DFT results

| crystal | symmetry | method | remark | ω_max(Γ) [cm^-1] |
|---|---|---|---|---|
| BC2N | P2221 | DFT-PBE | without LO-TO splitting | 1224 |